When Li2MgZnN2 (space group R3m) is calculated with BEEF-vdW, the Voigt–Reuss–Hill shear modulus is 79.41 GPa, the E_Hill is 189.7 GPa, the c11 is 204.6 GPa, the c12 is 45.31 GPa and the c13 is 60.76 GPa.

When YRuRh2C (space group P4/mmm) is calculated with PET-OMat-S (machine-learned potential), the c44 is 119.3 GPa, the ν_VRH is 0.281, the speed of sound (longitudinal, polycrystalline) is 5.999 km s⁻¹, the transverse elastic wave velocity in the polycrystal is 3.312 km s⁻¹ and the Debye temperature derived from elastic moduli is 451.4 K.

We ran r²SCAN on Cd4MgSeTe4 (space group R3m) and found that its ΔEf is -0.69 eV atom⁻¹.

When TaTi3C2N2 (space group P3m1) (on the lattice of TaMo3C2N2) is calculated with MS0, the calculated energy gap is 0.00 eV.

We ran LC-ωPBE on In2Al5P3As4 (space group R3m) and found that its volume is 22.5 Å³/atom.

When Nb3Co2Cu (space group P-3m1) is calculated with r²SCAN, the cell length a is 4.292 Å, the c is 5.341 Å, the theoretical density is 8.965 g/cm³, the mean distance to the closest neighbouring atom is 2.551 Å, the smallest first-neighbour distance of copper is 2.671 Å and the maximum first-shell bond length around copper is 2.878 Å.

We ran BEEF-vdW on Sn4Te2S3Se3 (space group P3m1) (remark: doubtful: it relaxed to a cell whose proportions differ from the given one's by over 8%) and found that its conduction-band effective mass is 0.43 mₑ.

We ran r2SCAN+rVV10 on HgMg3STe3 (space group P3m1) and found that its calculated energy gap is 1.03 eV.

When AgRu2 (space group P63/mmc) is calculated with HSE06, the near-Fermi-level density of states (DOS, window half-width ≈ 0.2 eV) is 0.659 states/eV per atom.

We ran rMS-RPBEl on MgPb2SnS4 (space group C2/m) (at 3 GPa) and found that its calculated energy gap is 0.43 eV.

When BaAg2Sn3 (space group P6/mmm) is calculated with GGA-PBEsol, the Voigt–Reuss–Hill shear modulus is 15.19 GPa, the E_Hill is 41.75 GPa, the c11 is 69.44 GPa, the c12 is 41.11 GPa, the c13 is 44.25 GPa and the c33 is 112.1 GPa.

We ran r2SCAN+D4 on BaCdOSe (space group P63mc) (remark: without LO-TO splitting) and found that its maximum zone-center phonon frequency (no LO-TO splitting) is 515 cm^-1.

We ran LDA on Sr2Al3Ge (space group R-3m) and found that its near-Fermi-level density of states (DOS, window half-width ≈ 0.2 eV) is 0.446 states/eV per atom.

When ordered CGe0.5Si4.5 (space group P3m1) is calculated with PET-MAD-S 1.6 (machine-learned potential), the c44 is 57.47 GPa, the ν_VRH is 0.240, the Vickers hardness HV from an empirical formula is 9.734 GPa, the speed of sound (longitudinal, polycrystalline) is 8.136 km s⁻¹, the transverse elastic wave velocity in the polycrystal is 4.759 km s⁻¹ and the Debye temperature derived from elastic moduli is 611.2 K.

When K2LuGaO4 (space group P2/m) is calculated with MACE-MPA-0+D3(BJ) (machine-learned potential), the bulk elastic modulus is 97 GPa.

When ordered In0.75Ga0.25N (space group I-42m) (+2% biaxial strain in the (001) plane) is calculated with GGA-PBEsol, the calculated energy gap is 0.00 eV.